First-principles data

| formula | symmetry | system | functional | remark | result |
|---|---|---|---|---|---|
| bare W(110) slab | - | (cyclopentadienyl)tris(dimethylamido)zirconium adsorbed, supercell area of 1.13 nm² | r2SCAN+rVV10 | crowded by its periodic images; the adsorbed molecule has a nearly broken bond | shift in the slab cell's dipole moment caused by adsorption (positive end towards vacuum counted as positive) 1.16 e Å; work function change upon adsorption -1.86 eV; ZPE correction to E_ads -0.12 eV; adsorption entropy ΔS_ads at 250 °C and 1 bar, harmonic approximation -268 J/(mol K) |
| gas-phase ion-pair formation e⁻ + SiH3(OMe) → SiH2(OMe)⁺ + H⁻ + e⁻ | - | - | r2SCAN-D4//ωB97X-D3(BJ) | not checked against measurements | thermochemical reaction threshold ΔE(0 K) 10.22 eV |
| one Mn atom on free-standing monolayer 1H-MoTe2 with one Mo vacancy | - | where it lands, in a periodic sheet of 62 atoms | r2SCAN+rVV10 | - | highest occupied molecular orbital (HOMO) energy with respect to the vacuum on the atom's side of the sheet -4.52 eV; LUMO energy relative to the vacuum level on the atom's side -4.14 eV |
| ClF3 on an unpassivated rutile TiO2(110) surface | - | coverage 0.87 per nm², reacted: split into F2Cl (on O) and F (on Ti), 1 Cl-F bond opened | RPBE-D3//r2SCAN+rVV10 | not checked against measurements; depends on the slab's thickness; other products may be lower | adsorption energy of the reacted state relative to the gas-phase molecule (negative if exothermic) -1.42 eV |
| Ni adatom on free-standing O-doped 1H-WSe2 monolayer (one upper-face Se replaced by O) | - | binding site reached from above the sheet | r2SCAN+rVV10 | this method missed its lab check | h above the central plane of the sheet 2.37 Å |
| Si(111), with one H on each top Si atom, then modified (added H: 1.7 per nm²) | - | recoil ejection of SiH from the surface, kick along the outward normal to the group SiH as a whole, which has 3 Si-Si bonds to the surface and whose Si lies 1.50 Å below the highest atom, 1.15 nm² cell at 0 K, one trajectory after a recoil of 9.896 eV | r2SCAN molecular dynamics | - | ΔPE at 97.69 fs 8.47 eV |
| Hf adatom on freestanding monolayer 1T-HfSe2 | - | - | rev-vdW-DF2 | a further charge may be stable | stable charge state at midgap Fermi level 0.00 e |
| amorphous AlF3 | - | reaction Al(C2H5)* + F* + C2H6(g) → Al(C2H5)2* + HF(g) at a top Al atom (originally bonded to 5 F), 1.39 nm² cell | HSE06-D3(BJ)//r2SCAN+rVV10 | not checked against measurements; a state may be metastable; one site of one small amorphous model | reaction energy ΔE for taking up the ligand 2.89 eV |
| aqueous cleavage of the Si-O bond of Si(OH)3-OH by NH2OH (by its O) | - | explicit solvation by 3 further H2O, 1 mol dm⁻³ etchant, associative mechanism as an alternative to the lowest route found | LC-ωPBE-D3(BJ)/SMD//B3LYP-D4 | this method missed its lab check; a structure keeps a stray imaginary mode | largest free energy barrier at 25 °C measured from the reactants or any preceding minimum 75.2 kJ/mol |
| wurtzite Al0.67Sc0.33N with P on 2.08% of the anion sites | - | stress-free, one quasi-random Al32Sc16PN47 cell | r2SCAN+rVV10 | this method missed its lab check | optical dielectric constant normal to the c-axis 5.07; εzz^∞ (z ∥ c) 5.36 |
| Cu5As2 | Ibam | r2SCAN structure, axes c < a < b | r2SCAN+SOC + Boltzmann transport with a constant mean free path | the same calculation in r2SCAN missed its lab check | ordinary Hall coefficient for B ∥ a and ωcτ ≪ 1 at 295 K (RH < 0 for electrons) 1.16 ×10⁻¹⁰ m³/C; ordinary Hall effect (OHE) coefficient in a weak b-axis magnetic field at 295 K (negative for electrons) 0.904 ×10⁻¹⁰ m³/C; ordinary Hall resistivity per unit field ρH/B at 295 K for weak B along c (negative for electron-like conduction) 1.32 ×10⁻¹⁰ m³/C; directionally averaged low-field Hall coefficient R0 at T = 295 K 1.13 ×10⁻¹⁰ m³/C |
| amorphous Si3N4 surface with 4.3 NH2 nm⁻² and 4.3 NH nm⁻² | - | HfCl4 adsorbed on a full inhibitor layer of methanesulfonic acid (bound by MeSO3H + NH2* → CH3SO3* + NH3; 3.4 per nm²), less one molecule per cell,, supercell area of 1.16 nm² | transition-state theory on r2SCAN+rVV10 | not checked against measurements; a better pose may have been missed; one patch of a glass that a learned potential made; the slab has a lower form; with estimated vibrations | Arrhenius desorption activation energy of the intact molecule at 250 °C 1.24 eV; log10 of the prefactor of molecular desorption in s⁻¹ at 250 °C 18.2; log10 of the rate coefficient for molecular desorption in s⁻¹ at 150 °C 3.4; log10 of the rate coefficient for molecular desorption in s⁻¹ at 250 °C 6.2; log10 of the rate coefficient for molecular desorption in s⁻¹ at 350 °C 8.1 |